| compound | symmetry | theory | remark | mixing energy relative to HgS and HgSe in the Pnma structure [meV per atom] |
|---|---|---|---|---|
| ordered HgSe₀.₇₅S₀.₂₅ | Pm, monoclinic | PET-OMat-S+D3(BJ) (machine-learned potential) | doubtful: the cell and its end members may not have kept one structure | 3.963 |